Simulation summary

ωB97M-V/SMD//B3LYP-D4 with no outer waters gives [Ru(C2H3O3)(H2O)4]²⁺ dissolved in water (octahedral, doublet, ligand bound by 1 alcohol OH and 1 carboxyl O, protonated at coordinated alcohol O; ligand, in any protonation state: glycolate) a Wiberg bond order from Ru to the ligand's carboxyl O of 0.56, a Wiberg bond order from Ru to the ligand's alcohol OH of 0.34, a lowest Wiberg bond order from Ru to water of 0.34 and a highest Wiberg bond order from Ru to water of 0.39.

ωB97M-V/SMD//B3LYP-D4 with no outer waters gives aqueous [Ru(C2H3O2)(H2O)5]⁺ (octahedral, singlet, ligand bound by 1 carboxyl O; ligand, in any protonation state: acetate) a Wiberg bond order from Ru to the ligand's carboxyl O of 0.37, a lowest Wiberg bond order from Ru to water of 0.26 and a highest Wiberg bond order from Ru to water of 0.30.

ωB97M-V/SMD//B3LYP-D4 with no outer waters gives aqueous [Ru(C2H4NO2)(H2O)4]⁺ (octahedral, singlet, ligand bound by 1 amine N and 1 carboxyl O; ligand, in any protonation state: glycinate) a Wiberg bond order from Ru to the ligand's carboxyl O of 0.37, a Wiberg bond order from Ru to the ligand's amine N of 0.44, a lowest Wiberg bond order from Ru to water of 0.23 and a highest Wiberg bond order from Ru to water of 0.28.